formula, space group, system, method, bulk modulus [GPa], experimental value
Sn3Ge2Si, No. 156, -, GFN1-xTB (tight binding), 66, -
LaAgZn, No. 187, -, vdW-DF, 49, -
SnSi5C6, P3m1, -, GFN1-xTB (tight binding), 201, -
AlBNAs, No. 160, -, PET-OMat-S (machine-learned potential), 143, -
K2ClF, No. 123, -, PET-MAD-S 1.6 (machine-learned potential), 24, -
In3Al3N5P, No. 156, -, PET-OMat-S (machine-learned potential), 128, -
cubic rubidium tin iodide, -, -, RPBE, 13, -
titanium nitride (TiN), No. 225, lattice parameters set to HfN values, SevenNet-0 (machine-learned potential), 101, "unstrained TiN (rock salt (B1), Fm-3m): bulk modulus 288 GPa"
Pb2SnS3, No. 164, -, PET-OMat-S (machine-learned potential), 54, -
HfCrN2, No. 123, -, PET-OMat-S (machine-learned potential), 219, -
GeSc4Te7, No. 164, -, rVV10, 33, -
Na3CaYSe4, P-43m, -, PBEsol, 36, -
lithium thioindate (LiInS2), No. 160, -, PET-OMat-S (machine-learned potential), 32, -
Nb3ZrO8, Cmmm, -, SevenNet-l3i5 (machine-learned potential), 245, -
LaTi2SbO6, Cm, -, SevenNet-l3i5 (machine-learned potential), 81, -
tin monoxide (SnO), No. 31, -, PBE+D3(BJ), 20, SnO (P4/nmm): bulk modulus 35 GPa
ordered Ga0.5Al0.5N, No. 156, lattice parameters set to InAlN2 values, SevenNet-0 (machine-learned potential), 89, -
indium oxide (In2O3), No. 60, -, r2SCAN+rVV10, 188, "In2O3 (cubic, Ia-3): bulk modulus 194.24 GPa"
simple cubic bismuth, -, -, LDA, 55, Bi (R-3m): bulk modulus 31.3 GPa (293 K)
NaLiTa2O6, No. 25, -, SevenNet-0 (machine-learned potential), 154, -
InGaAl2N4, P-42m, -, PBEsol, 179, -
cubic cesium tin bromide, -, -, CHGNet 0.3.0 (machine-learned potential), 18, -
platinum diphosphide (PtP2), No. 205, lattice parameters set to PtAs2 values, PET-OMAD-S (machine-learned potential), 85, -
Zr2PdPtGeSi, Pmm2, -, PET-OMat-S (machine-learned potential), 136, -